Computed values

Crystal & Symmetry & Theory & net magnetic moment μ [μ_B/atom] \\
\hline
FeCo$_2$ & I4/mmm & GGA-PBE & 1.92 \\
Re2O4Cl5 & P1 & GGA-PBEsol & 0.09 \\
PbFe$_2$HfO$_6$ & R32 & DFT-LDA & 0.72 \\
Sc$_3$Ni$_2$GeSi$_2$ & Cmcm & GGA-PBE & 0.00 \\